LAK on r2SCAN geometries run on amorphous GaZnO_x (Ga/Zn = 1/1), O atom (bonded to 2 Ga and 1 Zn at 1.85 to 1.99 Å), quenched structure 6, no defects (remark: such values missed their lab check; a learned potential made the glass) finished: quadrupole coupling C_Q of ¹⁷O = 4.46 MHz
r2SCAN with semicore states run on amorphous InGaO_x (In/Ga = 2/1), O atom (bonded to 2 In and 2 Ga at 1.91 to 2.42 Å), quenched structure 4, no defects (remark: such values missed their lab check; a learned potential made the glass) finished: quadrupole coupling C_Q of ¹⁷O = 3.09 MHz
HSE06 on r2SCAN geometries run on amorphous InZnO_x (In/Zn = 5/1), O atom (bonded to 2 In and 2 Zn; 2.48 Å from the defect) at interstitial H (charge -1; as H on metal; nearest metals In at 1.9 Å, In at 2.0 Å, In at 2.9 Å, Zn at 3.1 Å and Zn at 3.4 Å) (remark: such values missed their lab check; a learned potential made the glass; usually not the lowest form at this charge) finished: quadrupole coupling C_Q of ¹⁷O = 2.72 MHz
DFT-r2SCAN run on amorphous In2O3, O atom (bonded to 4 In; 3.00 Å from the defect) at interstitial H (charge +1; as a hydroxyl; nearest metals In at 2.4 Å, In at 2.7 Å, In at 2.8 Å, In at 2.9 Å and In at 3.7 Å) (remark: such values missed their lab check; a learned potential made the glass) finished: quadrupole coupling C_Q of ¹⁷O = 2.47 MHz, field-gradient asymmetry η = 0.39
LAK on r2SCAN geometries run on amorphous In-Ga-Zn-O (In:Ga:Zn = 2:1:3), O atom (of a hydroxyl; neighbours Zn at 2.06 Å (which has 4 O), In at 2.08 Å (5 O), Zn at 2.14 Å (5 O); H at 1.037 Å; 1.04 Å from the defect) at interstitial H (charge +1; as a hydroxyl; nearest metals In at 2.4 Å, Zn at 2.4 Å, Zn at 2.5 Å, Zn at 2.6 Å and Zn at 2.7 Å) (remark: such values missed their lab check; a learned potential made the glass) finished: quadrupole coupling C_Q of ¹⁷O = 3.69 MHz, field-gradient asymmetry η = 0.68
LAK on r2SCAN geometries run on amorphous InGaO_x (In/Ga = 1/1), O atom (bonded to 3 In; to 3 In and 1 Ga without the defect; 2.26 Å from the defect) at an O vacancy with one H 3.2 Å away (charge -1; as H on metal; the missing O was bonded to 3 In and 1 Ga; the metals nearest to the vacant site are Ga at 1.7 Å, In at 1.8 Å, In at 2.5 Å, Ga at 3.6 Å and Ga at 3.7 Å) (remark: such values missed their lab check; a learned potential made the glass; metals trap two of the electrons, and in HSE06 such forms are almost never as stable as charge +1) finished: quadrupole coupling C_Q of ¹⁷O = 3.57 MHz
DFT-r2SCAN run on amorphous In-Ga-Zn-O (In:Ga:Zn = 1:1:4), O atom (bonded to 1 Ga and 2 Zn; 2.54 Å from the defect) at an O vacancy with one H 3.6 Å away (charge -1; as H on metal; the missing O was bonded to 2 In and 2 Zn; the metals nearest to the vacant site are In at 1.8 Å, In at 2.1 Å, Zn at 2.3 Å, Zn at 2.4 Å and In at 3.5 Å) (remark: such values missed their lab check; a learned potential made the glass; it may ionize in a larger cell; metals trap two of the electrons, and in HSE06 such forms are almost never as stable as charge +1) finished: quadrupole coupling C_Q of ¹⁷O = 4.85 MHz, field-gradient asymmetry η = 0.09
LAK on r2SCAN geometries run on amorphous In-Ga-Zn-O (In:Ga:Zn = 1:3:6), O atom (bonded to 1 In, 2 Ga and 1 Zn; 3.91 Å from the defect) at interstitial H (charge +1; as a hydroxyl; nearest metals Ga at 2.2 Å, Zn at 2.3 Å, Zn at 2.3 Å, Zn at 2.7 Å and Zn at 2.8 Å) (remark: such values missed their lab check; a learned potential made the glass; includes a lasting rearrangement of the glass) finished: quadrupole coupling C_Q of ¹⁷O = 2.79 MHz
LAK on r2SCAN geometries run on amorphous Ga-Zn oxide (Ga:Zn = 1:5), O atom (bonded to 4 Zn at 1.92 to 2.04 Å), defect-free, quenched sample 5 (remark: such values missed their lab check; a learned potential made the glass) finished: quadrupole coupling C_Q of ¹⁷O = 2.87 MHz
HSE06 on r2SCAN geometries run on amorphous In-Ga-Zn-O (In:Ga:Zn = 3:1:2), O atom (bonded to 4 In; 3.14 Å from the defect) at an O vacancy holding two H (charge +2; as one H on metal and a hydroxyl; the missing O was bonded to 1 In and 2 Zn; nearest metals Zn at 1.9 Å, Zn at 2.0 Å, In at 2.1 Å, In at 3.3 Å and Ga at 3.4 Å) (remark: such values missed their lab check; a learned potential made the glass) finished: quadrupole coupling C_Q of ¹⁷O = 2.71 MHz
DFT-r2SCAN run on amorphous GaZnO_x (Ga/Zn = 1/2), O atom (bonded to 1 Ga and 3 Zn; 3.21 Å from the defect) at an O vacancy (charge 0; the missing O was bonded to 1 Ga and 2 Zn; nearest metals Zn at 1.6 Å, Zn at 1.6 Å, Ga at 1.6 Å, Zn at 3.3 Å and Zn at 3.4 Å) (remark: such values missed their lab check; a learned potential made the glass) finished: quadrupole coupling C_Q of ¹⁷O = -2.81 MHz, field-gradient asymmetry η = 0.70
LAK on r2SCAN geometries run on amorphous InZnO_x (In/Zn = 1/1), O atom (bonded to 3 In and 1 Zn at 1.96 to 2.23 Å), quenched structure 5, no defects (remark: such values missed their lab check; a learned potential made the glass) finished: quadrupole coupling C_Q of ¹⁷O = -1.56 MHz